a-GaZnO (Ga:Zn = 1:1), O atom (neighbours Ga at 1.87 Å (which has 4 O), Ga at 1.88 Å (4 O), Zn at 1.99 Å (4 O)), defect-free, quenched sample 6, 1 eV broadening, energy scale calibrated to ZnO's measured peak by LAK with a full core hole on r2SCAN geometries (remark: not checked against measurements; a learned potential made the glass) -> maximum cross-section σ_max of the 1st of 2 O K-edge absorption peaks 1.07 Mb, oxygen K-edge photoabsorption cross section at peak 2 of 2 1.00 Mb
2H-AlN, calcium–germanium defect pair (Ca_Al–Ge_Al), charge 0, atom: Ca with 4 N at 2.18 to 2.24 Å, part of the defect by r2SCAN ΔSCF (remark: such values missed their lab check, which had only other elements) -> Ca 2p BE shift referenced to the calcium-on-aluminum defect with charge -1 0.58 eV, initial-state term of ΔEB(Ca 2p) (reference: Ca on the Al site, defect charge -1) 0.57 eV, Ca 2p XPS shift due to final-state effects (referenced to calcium substituting for aluminum in the -1 charge state) 0.01 eV
O_i near the a-HfO2/a-SiO2 interface, 5.3 Å into the amorphous HfO2 from interface 1, bonded to 2 O at charge +2, bonded to 3 Hf at charge -2 by TASK (remark: one site in one model; a metastable level in HSE06; the glass itself may hold the carrier; the defect moves or rebonds away from this site; the same calculation in HSE06 missed its lab check) -> (-1/-2) charge transition level above the a-HfO2 VBM 0.57 eV
amorphous Si3N4 with 4.3 NH2 and 4.3 NH per nm², etch step (*N)2(*NH)Si(NH2) + HCl(g) → (*N)2(*NH)SiCl + NH3(g) (HCl replacing NH2), at the Si that starts bonded to N at 1.71, N at 1.71, N at 1.81 and N at 1.85 Å, whose 1.71 Å bond breaks, 1.16 nm² cell by transition-state theory on RPBE//r2SCAN+rVV10 (remark: r2SCAN+rVV10 missed its lab check on barriers; a higher saddle may lie on the way; its edge-sharing tetrahedra may be unusually reactive; one patch of a glass that a learned potential made; one site of one small amorphous model; the saddle covers only a later part of the step; the surface is metastable, as it has a lower form) -> log10 of the rate of passage through the TS in s⁻¹ per free site from the gas-phase reactant at 1 Torr and 250 °C -8.8, log10 of the rate of passage through the TS in s⁻¹ per free site from the gas-phase reactant at 1 Torr and 600 °C -4.3
RuO3(OH)(ads) → RuO4(ads) + H(ads) on RuAl(110) with mixed Al/Ru termination by harmonic transition-state theory on RPBE//rev-vdW-DF2 -> log10 k_fwd (s⁻¹) at 200 °C 1.4, log10 k_fwd (s⁻¹) at 300 °C 3.4, log10 k_fwd (s⁻¹) at 400 °C 4.8, log10 kb (s⁻¹ per site, unit coverages) at 300 °C 0.7
monoclinic HfO2, vacancy–hydrogen defect pair (v_O–H_i), on the O site with 3 Hf neighbours at a mean 2.08 Å, net spin 1 μB at charge +2 and 0 μB at charge +1, in a metastable form at charge +2 by HSE (remark: one charge is never the lowest (negative U); the pair isn't bound at some charges; such energies were too low in their lab check) -> vertical emission energy for radiative capture of an electron by the defect in charge state +2 4.46 eV
amorphous In-Ga-Zn-O (In:Ga:Zn = 2:3:1), In atom (with a share of the trapped electrons; neighbours O at 2.12, 2.19, 2.32 and 2.59 Å; nearest metal Ga at 2.76 Å; 2.91 Å from the defect) at interstitial H (charge -1; as a hydroxyl; nearest metals In at 2.6 Å, In at 2.7 Å, In at 2.7 Å, In at 2.8 Å and In at 2.9 Å) by HSE06 on r2SCAN geometries (remark: such values missed their lab check, which had only other elements; a learned potential made the glass; it may ionize in a larger cell; metals trap two of the electrons, and in HSE06 such forms are almost never as stable as charge +1; includes a lasting rearrangement of the glass) -> nuclear quadrupole interaction constant C_Q(¹¹⁵In) -420 MHz, asymmetry parameter of the nuclear quadrupole interaction 0.85
C dangling bond (backed by three Si, a C adatom over a second-layer C) with added H near the interface of nitrided SiO2 on the polar faces of 4H-SiC, 0.4 Å into the amorphous SiO2 from interface 1, the Si face, (0001), of 4H-SiC against nitrided SiO2 by r²SCAN (remark: one site in one model; a lower structure may be missing; the same calculation in HSE06 missed its lab check) -> H binding energy at fixed charge state q = 0 (free-atom reference, positive = bound) 4.56 eV, binding energy relative to an isolated H atom (positive if bound) with the Fermi level at the 4H-SiC valence band maximum 2.51 eV, energy released on binding a free H atom with the Fermi level in the middle of the 4H-SiC band gap 3.81 eV, hydrogen binding energy referenced to the isolated atom in the n-type limit (Fermi energy at the CBM of 4H-SiC, positive if favorable) 4.56 eV
polar orthorhombic Hf0.5Zr0.5O2 (space group Pca2_1) with 12.5% of the cations replaced by Y and 6.25% of the anions replaced by F, stress-free, one quasi-random Hf14Zr14Y4O60F4 cell, lowest unconstrained path found for polarization reversal in 32 formula units by HSE06 on r2SCAN+rVV10 geometries (remark: not checked against measurements) -> ΔEsw (switching barrier) 40.9 meV per formula unit
a-InGaO (In:Ga = 1:5), O atom (bonded to 1 In and 2 Ga; 3.48 Å from the defect) at interstitial H (charge +1; as a hydroxyl; nearest metals Ga at 2.5 Å, Ga at 2.6 Å, In at 2.8 Å, Ga at 2.8 Å and In at 2.9 Å) by HSE06 on r2SCAN geometries (remark: such values missed their lab check; a learned potential made the glass) -> NQCC C_Q for ¹⁷O 5.06 MHz
cerium-doped ZrO2 in the polar Pca2_1 phase, Ce on 12.5% of cation sites, (111) film at 0% biaxial strain, one quasi-random Zr28Ce4O64 cell, uniform polarization reversal through the tetragonal structure by r2SCAN+rVV10 (remark: this method missed its lab check; real films switch at far lower fields) -> ideal coercive field from the steepest point of the switching energy profile, forward 7.1 MV/cm, homogeneous-switching coercive field from the path's steepest slope, backward 6.6 MV/cm
clean (100) surface of TiN, Zr atom (in C6H18N3Zr; bonded to 3 N, and to N of the surface) of the adsorbed product of the step Zr(NMe2)4 → Zr(NMe2)3* + NMe2*, coverage 0.86 per nm² by PBEsol ΔSCF on r2SCAN+rVV10 geometries (remark: its lab check passed, but had no case like this; the program warned about the relaxation's electronic state; its calibration, in a metal, may not carry over; the product may have lower forms; less sure for a transition metal in a compound) -> EB(Zr 3d5/2) (EF = 0, calibrated to one experimental line) 179.88 eV
Co (space group P6_3/mmc), in uniaxial strain normal to (10-10), lateral lattice held by GGA-PBEsol (remark: past the first instability in PBEsol) -> frequency of the softest non-translational phonon mode in a small supercell under 15% tensile strain (negative values denote imaginary modes) 2.36 THz, frequency of the softest non-translational phonon mode in a small supercell under 18% tensile strain (negative values denote imaginary modes) 1.65 THz, frequency of the softest non-translational phonon mode in a small supercell under 21% tensile strain (negative values denote imaginary modes) 0.86 THz
amorphous Ga-Zn oxide (Ga:Zn = 1:2), O atom (bonded to 1 Ga and 2 Zn; 3.72 Å from the defect) at interstitial H (charge -1; as a hydroxyl; nearest metals Zn at 2.4 Å, Zn at 2.4 Å, Zn at 2.7 Å, Zn at 2.9 Å and Ga at 3.3 Å) by r²SCAN (remark: not checked against measurements; a learned potential made the glass; metals trap two of the electrons, and in HSE06 such forms are almost never as stable as charge +1; includes a lasting rearrangement of the glass; without the cell's charged background, about 0.2 eV higher per unit of positive charge; with the core hole its sign may differ) -> initial-state O 1s core-level shift (CLS) from the mean O binding energy in the defect-free film -0.40 eV, change in the atom's initial-state O 1s binding energy on introducing the defect -0.20 eV
a-InGaO (In:Ga = 3:1), In atom (bonded to 6 O at 2.01 to 2.37 Å), defect-free, quenched sample 6 by r²SCAN (remark: such values missed their lab check, which had only other elements; a learned potential made the glass) -> nuclear quadrupole interaction constant C_Q(¹¹⁵In) -248 MHz, asymmetry parameter of the nuclear quadrupole interaction 0.44
hydroxylated α-quartz SiO2(0001) (9.7 geminal silanols/nm²), etch step (*O)SiCl3 + HCl(g) → *OH + SiCl4(g) (HCl breaking the last Si-O back bond; once the site has reacted with 1 HCl), 1.44 nm² cell by r2SCAN+rVV10 -> ZPE correction to the activation energy from the adsorbed state -0.07 eV, ZPE correction to the transition-state energy relative to the separated reactants -0.01 eV, ΔZPE for reactant adsorption 0.06 eV, change in zero-point energy from isolated reactants to isolated products 0.11 eV
aqueous conversion of [WCl(OH)5]²⁻ (octahedral, triplet) to [WOCl(OH)3]²⁻ (trigonal bipyramidal, singlet), balanced by liquid water by PBE0-D3(BJ)/SMD//B3LYP-D4 with no outer waters (remark: not checked against measurements) -> ΔG°(25 °C) 43.7 kJ/mol
ordered Hf0.5Zr0.5O2 (space group P-1), substitutional tungsten impurity at the zirconium site (W_Zr), an ordered alloy by r²SCAN (remark: the spin is unsure; this charge state isn't settled) -> W local moment for q = +1 (PAW sphere) 0.85 Bohr magnetons, W local moment for q = 0 (PAW sphere) 1.65 Bohr magnetons, W local moment for q = -3 (PAW sphere) 0.76 Bohr magnetons
NO-for-S substitution in a free-standing octahedral (1T) SnS2 monolayer by HSE (remark: a further charge may be stable) -> stable charge state at midgap Fermi level 0.00 e, upper limit of the stable charge-state range 1 e, minimum stable charge state -1 e
sapphire (Al2O3), silicon–silicon defect pair (Si_Al–Si_Al), in its lowest form at each charge by HSE (remark: the pair may not be bound; not checked against measurements) -> E_f(strained) − E_f(unstrained) for q = +2 at EF = E_VBM, hydrostatic ΔV/V0 = -1.5% -102 meV, E_f(strained) − E_f(unstrained) for q = +2 at EF = E_VBM, hydrostatic ΔV/V0 = +1.5% 99 meV, formation enthalpy change of the defect in charge state +2 with -2% equibiaxial strain in the (001) plane, Fermi energy at the valence-band edge -122 meV, formation enthalpy change of the defect in charge state +2 with +2% equibiaxial strain in the (001) plane, Fermi energy at the valence-band edge 546 meV, E_form(ε = -1%) − E_form(ε = 0), uniaxial σ ∥ [100], q = +2, EF = EV, lowest-energy orientation -22 meV, E_form(ε = +1%) − E_form(ε = 0), uniaxial σ ∥ [100], q = +2, EF = EV, lowest-energy orientation 96 meV
C_Si at the coincidence-site-lattice interface between Si-terminated NiSi2(111) and N-terminated TiN(111), substituting for Si 2.2 Å from the interface plane, one solute atom per 0.88 nm², matched at 7:12 surface cells, rotated by 10.9°, TiN strained by -2.8% and -2.8% by r²SCAN (remark: not checked against measurements; an idealized interface, with no sites tried inside the TiN; the solute relaxes over 1 Å off that site) -> segregation energy from its most stable form, off the lattice sites beside an empty Si site, in bulk NiSi2 (negative if bound) -1.42 eV
a-InGaO (In:Ga = 2:1), O atom (bonded to 3 In and 1 Ga; 2.83 Å from the defect) at an O vacancy (charge 0; the missing O was bonded to 2 In and 1 Ga; nearest metals Ga at 1.7 Å, In at 1.9 Å, In at 2.4 Å, In at 3.0 Å and Ga at 3.1 Å) by r²SCAN (remark: not checked against measurements; a learned potential made the glass; with the core hole its sign may differ) -> initial-state O 1s core-level shift (CLS) from the mean O binding energy in the defect-free film 0.12 eV, change in the atom's initial-state O 1s binding energy on introducing the defect -0.05 eV
rutile SnO2 (space group P42/mnm), N on O's site next to Zn on Sn's site, charge +2, spin 1/2, about C1 symmetry, nucleus: Zn with 3 O at 1.86 to 1.91 Å and 1 N at 2.17 Å, part of the defect, 2.17 Å from the atom with the most spin by r2SCAN on HSE06 geometries -> quadrupole coupling constant of ⁶⁷Zn 39.2 MHz, Voronoi spin population of the atom 0.035 electrons
Al(CH3)Cl* → Al(CH3)* + Cl* step on a η2-CuAl(001) slab with Al/Cu termination, Miller indices referred to axes b < c < a by optB88-vdW//rev-vdW-DF2 (remark: the same calculation in rev-vdW-DF2 missed its lab check) -> activation energy from the adsorbed reactant 0.52 eV
diamond cubic Si, arsenic–nitrogen defect pair (As_Si–N_i), net spin 0 μB at charge +2 and 1 μB at charge +1 by r²SCAN (remark: one charge is never the lowest (negative U); the pair isn't bound at some charges; one charge would lose its carrier to a band) -> ΔQ in the one-dimensional configuration coordinate diagram (+2/+1) 1.38 amu^½ Å, maximum ionic displacement between the +2 and +1 charge states 0.22 angstrom
gas-phase ion-pair formation e⁻ + NbCl4(OiPr) → NbCl4⁻ + OiPr⁺ (rearranged) + e⁻ by PBE0-D3(BJ)//ωB97X-D3(BJ) (remark: not checked against measurements) -> 0 K thermochemical limit for the reaction 6.38 eV
a-Al2O3/a-InGaZn4O7 stack, Ga atom (bonded to 4 O at 1.82 to 1.86 Å; 2.9 Å from the defect's centre; 0.5 Å into the amorphous InGaZn4O7 from the interface) at interstitial O (charge 0; 0.3 Å into the amorphous Al2O3 from the interface) in a stack by PBEsol ΔSCF on HSE06 geometries (remark: atoms' shifts narrowly missed their lab check; one small model of the interface) -> Ga 2p core-level shift relative to the same atom in the defect-free structure 0.00 eV, Ga 2p chemical shift due to initial-state effects, relative to the same atom in the defect-free system -0.01 eV, ΔEB^final(Ga 2p), screening term only, vs. the same atom without the defect 0.01 eV
single Cl atom bound to the Al/Ni-terminated NiAl(110) slab already carrying 22.4 extra Ni adatoms per nm², 0.94 nm² cell by rev-vdW-DF2 (remark: the surface itself rearranges; the layer rearranges into a lower form than its reference) -> q_ads (Bader) -0.47 e, adsorption-induced work function shift Δφ 0.12 eV, maximum harmonic vibrational wavenumber of the adsorbate 260 cm⁻¹
a-ZrO2/a-SiO2 stack, Zr atom (bonded to 1 H at 1.81 Å and 5 O at 2.06 to 2.31 Å; bonded to the added H; 1.0 Å into the amorphous ZrO2 from the interface) at interstitial H (charge -1; 0.4 Å into the amorphous SiO2 from the interface) in a stack by r2SCAN ΔSCF on HSE06 geometries (remark: atoms' shifts narrowly missed their lab check; one small model of the interface; includes a wider rearrangement of the stack) -> zirconium 3d binding energy minus its average over the interior of the amorphous ZrO2 lacking the defect -0.39 eV
Mo (space group Im-3m), Y migration by the vacancy mechanism, on Mo's site, paired with a vacancy of Mo by r²SCAN (remark: this method missed its lab check on differences between solutes) -> activation energy of diffusion with equilibrium vacancies 4.18 eV, Ea for diffusion at constant cv 1.07 eV
gaseous SbCl2(NHtBu), name: (tert-butylamido)dichloroantimony by B2GP-PLYP-D3(BJ)//ωB97X-D3(BJ) (remark: not checked against measurements) -> vertical IP 9.07 eV, adiabatic EA 1.45 eV, vertical detachment energy of the anion 2.73 eV
AlH(CH3)2* → AlH(CH3)* + CH3* step on a mixed Al/Ir-terminated IrAl(110) slab carrying 7.8 co-adsorbed Cl per nm², 1.02 nm² cell by optB88-vdW//rev-vdW-DF2 (remark: the same calculation in rev-vdW-DF2 missed its lab check on clean surfaces' barriers; an adsorbed state may be short-lived; it may split as it lands; the saddle has no imaginary mode on a rigid slab; the surface itself rearranges; the layer rearranges into a higher form than its reference, and a lower one may exist; the barrier may be too low, as DFT didn't follow the whole path) -> activation energy from the adsorbed reactant 0.79 eV